aqueous [V(OH)(H2O)5]⁺, octahedral, quartet / ωB97M-V/SMD//B3LYP-D4 with no outer waters / Wiberg bond order from V to hydroxide: 0.42 / lowest Wiberg bond order from V to water: 0.21 / highest Wiberg bond order from V to water: 0.23